Calculated properties

1. SeS2 (space group P1): r2SCAN+rVV10 formation energy from the elements 0.0 eV per atom
2. Ag$_6$Al$_6$Mg (space group P6/mmm): r²SCAN formation energy from the elements 0.0 eV per atom
3. BaTiSe3 (space group P63/mmc): r2SCAN+rVV10 formation energy from the elements -1.8 eV per atom
4. ordered CaIn$_{0.8}$Ga$_{0.2}$ (space group P4/mmm): r²SCAN formation energy from the elements -0.6 eV per atom